{"formula": "Hf4S5Te3", "sg": "Pm", "case": "+1.6% uniaxial strain along [100]", "xc": "rVV10", "volume [Å³/atom]": 26.6}
{"formula": "In3AlSb3As", "sg": "Cm", "case": "-0.5% uniaxial strain along [100]", "xc": "DFT-LDA", "volume [Å³/atom]": 30.6}